First-principles data

When LiInO2 [P-6m2] (P = 4 GPa, initial space group P-6m2) is calculated with WC, the atomic volume is 12.2 Å^3/atom. When SnZn3O4 [P4/mmm] is calculated with MACE-MPA-0 (machine-learned potential), the atomic volume is 12.2 Å^3/atom. When Cs2TlGaCl6 [Fm-3m] is calculated with SevenNet-0 (machine-learned potential), the atomic volume is 33.1 Å^3/atom. We ran PET-OMAD-S (machine-learned potential) on Ni2InSb [Pmn21] (under uniaxial strain of +0.75% in the [010] direction) and found that its atomic volume is 16.1 Å^3/atom. We ran PET-OMat-S (machine-learned potential) on γ-Ge3N4 [Fd-3m] and found that its atomic volume is 10.2 Å^3/atom. When Hf2TiN2O [I4/mmm] (at p = 12 GPa) is calculated with PBEsol, the atomic volume is 10.4 Å^3/atom. We ran PBE on ordered Ta0.5Nb0.5VN2 [Pmm2] and found that its atomic volume is 9.9 Å^3/atom. We ran PBE on Ca7Mn4Ga13 [Pm] and found that its atomic volume is 21.4 Å^3/atom. We ran MACE-MPA-0 (machine-learned potential) on TaNb2C3 [P-3m1] (-1.6% biaxial strain in the (0001) plane) and found that its atomic volume is 11.2 Å^3/atom. We ran PW91 on AuScO2 [R-3m] and found that its atomic volume is 14.1 Å^3/atom. When La3Ag [P63/mmc] is calculated with PBEsol, the atomic volume is 28.8 Å^3/atom. When Ge3SSeTe [P3m1] is calculated with AM05, the atomic volume is 22.5 Å^3/atom.